Simulation summary

Task: estimate the r2SCAN+D3(BJ) result for ordered Na0.5Li1.5BF5 (C2/m) (remark: doubtful: it includes the strain energy of another functional's geometry).
Answer: ΔH_mix relative to Li2BF5 (I41/amd) and Na2BF5 (I41/amd) 4.425 meV atom⁻¹

Q: What does PET-MAD-S 1.6 (machine-learned potential) give for Sc2HfZn (P4/mmm)?
A: The elastic stiffness c44 is 60.39 GPa, the ν (Hill average) is 0.264, the longitudinal wave speed c_L in a polycrystal is 4.287 km/s, the polycrystalline transverse sound velocity is 2.429 km/s and the θ_D from elastic constants is 291.5 K.

Q: What does r2SCAN+rVV10 give for Li2CoSnS4 (I-42m)?
A: The average electron effective mass is 0.90 m₀.

Q: What does PBEsol give for CaSi2Zn2 (P63/mmc)?
A: The softest optical mode frequency at q = 0 (negative if unstable) is -55.94 1/cm.

Task: estimate the HSE06 result for Cd4S3Se (I4/mmm) (+2% uniaxial strain along [100]).
Answer: computed minimum direct band gap 1.606 eV, E_strain 2.352 meV atom⁻¹ and applied uniaxial stress (σ > 0 for tension) 1.746 GPa

Q: What does r2SCAN give for AlKSe2 (C2)?
A: The orientationally averaged electronic relative permittivity ε_r,∞ is 3.295 and the direction-averaged n(0) is 1.815.

Q: What does optB88-vdW give for Lu3S2Te (P-3m1) (cell parameters taken from La3TeS2)?
A: The computed E_g is 0.00 eV.

Task: estimate the rVV10 result for IrSe4Sn (C2/m) ((100) in-plane biaxial strain of +1.6%).
Answer: mean atomic volume 24.9 A^3/atom

Task: estimate the PET-OMAD-S (machine-learned potential) result for VS (Pnma) (+1.5% shear strain between [001] and [100]).
Answer: E_strain 1.390 meV atom⁻¹ and stress in shear 2.290 GPa

Task: estimate the PBEsol result for ordered MgSe0.5Te0.5 (I-42d) ((100) in-plane biaxial strain of -1.5%).
Answer: E_strain 1.626 meV atom⁻¹ and mean in-plane stress σ_∥ (positive = tensile) -0.588 GPa

Task: estimate the r2SCAN result for Mg2PRu2 (P4/mbm).
Answer: average DOS within approximately ±0.2 eV of the Fermi level 0.299 states/eV per atom

Task: estimate the HSE06 result for infinite-layer CaCuO2 (+0.75% [110] uniaxial strain).
Answer: average DOS within approximately ±0.2 eV of the Fermi level 0.140 states/eV per atom, E_strain 0.694 meV atom⁻¹ and applied uniaxial stress (σ > 0 for tension) 2.532 GPa